Simulation summary

CW (space group P-6m2), migration of the helium interstitial, highest TS for 3D diffusion, He coordination: 1 C + 2 W, off-lattice host C by DFT (r2SCAN) -> lower He vibrational frequency ħω normal to the jump path in a rigid host lattice 93 meV, higher vibrational energy ħω of He perpendicular to the migration path (host atoms fixed) 142 meV